{"formula": "Ba2FeInO5", "sg": "Cmc21", "xc": "r2SCAN+U", "net magnetization [μB/atom]": 0.00}
{"formula": "Cs2AlU3O12", "sg": "R-3m", "xc": "r²SCAN", "net magnetization [μB/atom]": 0.00}
{"formula": "Fe4Pd5", "sg": "I4/mmm", "xc": "r²SCAN", "net magnetization [μB/atom]": 1.60}
{"formula": "Fe3Ir3Si2", "sg": "R3m", "xc": "r²SCAN", "net magnetization [μB/atom]": 1.32}
{"formula": "KSrPtO3", "sg": "C2/m", "xc": "r²SCAN", "net magnetization [μB/atom]": 0.00}
{"formula": "Rb2LiUTe4", "sg": "P2/m", "xc": "r2SCAN+rVV10", "net magnetization [μB/atom]": 0.00}
{"formula": "Na2PuHfS4", "sg": "P2/m", "xc": "r²SCAN", "net magnetization [μB/atom]": 0.00}
{"formula": "Na2Cr2PuS6", "sg": "C2/m", "xc": "r²SCAN", "net magnetization [μB/atom]": 0.91}
{"formula": "(NH4)2VO(P2O7)", "sg": "P4bm", "xc": "r2SCAN+U+rVV10", "net magnetization [μB/atom]": 0.00}
{"formula": "Na2ScPuO6", "sg": "R-3", "xc": "r²SCAN", "net magnetization [μB/atom]": 0.00}
{"formula": "CeGdS3", "sg": "Pnma", "xc": "r²SCAN", "net magnetization [μB/atom]": 0.20}
{"formula": "Ca2Co2Rh2IrB4", "sg": "Fmmm", "xc": "r²SCAN", "net magnetization [μB/atom]": 0.00}
{"formula": "Co2NiZnC", "sg": "P4/mmm", "xc": "r²SCAN", "net magnetization [μB/atom]": 0.00}
{"formula": "Sr2GdRuO6", "sg": "C2/m", "xc": "r²SCAN", "net magnetization [μB/atom]": 0.00}
{"formula": "Rb4PuO5", "sg": "I4/m", "xc": "r2SCAN+U", "net magnetization [μB/atom]": 0.00}
{"formula": "Cu3Mn(PO4)4", "sg": "Pm", "xc": "r2SCAN+U", "net magnetization [μB/atom]": 0.17}
{"formula": "TaFeIrPt", "sg": "Pmmm", "xc": "r²SCAN", "net magnetization [μB/atom]": 0.49}
{"formula": "PuMg2CrH8", "sg": "P-3m1", "xc": "r²SCAN", "net magnetization [μB/atom]": 0.33}
{"formula": "Y4AgAl", "sg": "P4/mmm", "xc": "r²SCAN", "net magnetization [μB/atom]": 0.00}
{"formula": "Co2Ni8Ir", "sg": "C2/m", "xc": "r²SCAN", "net magnetization [μB/atom]": 0.95}
{"formula": "Mn6Rh5Pt", "sg": "Cmmm", "xc": "r²SCAN", "net magnetization [μB/atom]": 0.00}
{"formula": "Cr2GaC", "sg": "R3m", "xc": "r²SCAN", "net magnetization [μB/atom]": 0.00}
{"formula": "Rb2MoBr5Cl", "sg": "Fmm2", "xc": "r2SCAN+U+rVV10", "net magnetization [μB/atom]": 0.00}
{"formula": "Gd2H2I3Cl", "sg": "P3m1", "xc": "r2SCAN+rVV10", "net magnetization [μB/atom]": 0.00}
{"formula": "Mn6Si2B", "sg": "P-62m", "xc": "r²SCAN", "net magnetization [μB/atom]": 1.96}
{"formula": "CoCr4Te8", "sg": "P-3m1", "xc": "r²SCAN", "net magnetization [μB/atom]": 0.90}
{"formula": "Sr2MnSnSe5", "sg": "Cmc21", "xc": "r2SCAN+rVV10", "net magnetization [μB/atom]": 0.00}
{"formula": "Ni3Ti2Te3O16", "sg": "Cm", "xc": "r2SCAN+U", "net magnetization [μB/atom]": 0.00}
{"formula": "Gd4B3C4", "sg": "P2/m", "xc": "r²SCAN", "net magnetization [μB/atom]": 0.00}
{"formula": "Ag3InBr2F6", "sg": "C2/m", "xc": "r²SCAN", "net magnetization [μB/atom]": 0.00}
{"formula": "RbCrP2O7", "sg": "P21/c", "xc": "r2SCAN+U", "net magnetization [μB/atom]": 0.00}
{"formula": "Ba6As2NSe", "sg": "P21/c", "xc": "r2SCAN+rVV10", "net magnetization [μB/atom]": 0.10}